Simulation summary

am-Al2O3 with a surface OH concentration of 7.2 per nm², surface Al atom (bonded to 5 O, and to N of the adsorbate; 1.8 Å below the adsorbate-free surface's top heavy atom) beside intact adsorbed SiH(NMe2)3, coverage 0.90 per nm²; r²SCAN ΔSCF on r²SCAN+rVV10 geometries (remark: its lab check passed, but had no case like this; one small patch, and a learned potential made the glass; the surface is metastable, as it has a lower form; its calibration, in a metal, may not carry over); Al 2p3/2 binding energy (referenced to the vacuum level of the adsorbate-free surface, calibrated to one measured line) 79.84 eV